DFT results

crystal; symmetry; case; experiment; theory; result
FeSi-type RuSi; #198; Fe replacing Ru (Fe_{Ru}), doped with 6.25% iron; -; DFT (PBEsol); calculated electronic gap between occupied and empty levels 0.163 eV
orthorhombic ZnGeN2; Pna21; (100) surface, 10.9 Å film; bulk ZnGeN2 (Pna21): band gap 3.3 eV (approximate value); HSE06@PBE; calculated band-gap energy 2.3 eV